Simulation summary

| Crystal | Space group | Case | Theory | Result |
|---|---|---|---|---|
| NaLiS | Pnma | - | r²SCAN | density 2.02 g/cm³; energy above competing phases -7 meV/atom; cohesive energy 3.27 eV/atom |
| NaZrNbSi2As2 | I4mm | no spin | r²SCAN | volume 19.2 Å³ per atom |